Calculated properties

Within r²SCAN, zinc-blende AlAs in F$\bar{4}$3m, no. 216 (+1.6% (111) biaxial strain) is found to have a direction-averaged hole mass m$_{h}$ (harmonic mean) of 0.262 m_0, a strain energy of 6.146 meV atom⁻¹ and an average in-plane normal stress (+ tensile, − compressive) of 2.635 GPa.
tetragonal KLiTe in P4/nmm, no. 129 was studied in LDA (remark: doubtful), where its direction-averaged hole mass m$_{h}$ (harmonic mean) equals 0.595 m_0.